compound  case  functional  remark  surface energy per unit area (mean of both faces) [J/m^2]  relative energy (bulk P63mc wurtzite taken as zero) [meV per cation]  abs. face-to-face vacuum-level offset [eV]
free-standing rock-salt (Fm-3m) GaN(110) slab with 10 cation layers  zero adsorbate coverage  r²SCAN on r²SCAN+rVV10 geometries  not checked against measurements; it may have no barrier to the lower form; only metastable  2.05  1251.0  0.00